DFT results

At the PBE level, a neutral Ru vacancy in B20 RuGe (P213) (32-atom cell) shows an average outward displacement of the defect's nearest neighbors of -0.062 Å and a largest displacement magnitude among host-lattice atoms of 0.168 Å. According to r2SCAN, a neutral Ta vacancy in TiTaAl6 (P4/mmm) (32-atom cell) has an average outward displacement of the defect's nearest neighbors of -0.007 Å and a largest displacement magnitude among host-lattice atoms of 0.123 Å. According to rev-vdW-DF2, a neutral Te-on-Sb antisite in hexagonal Ge2Sb2Te5 (P-3m1) (36-atom cell) has an average outward displacement of the defect's nearest neighbors of 0.037 Å and a largest displacement magnitude among host-lattice atoms of 0.099 Å. According to PBEsol, neutral Al on the Ga site (site 1 of 6) in triclinic Ga₆AlAs₆Sb (P1, triclinic) (28-atom supercell) has an average outward displacement of the defect's nearest neighbors of -0.002 Å and a largest displacement magnitude among host-lattice atoms of 0.007 Å.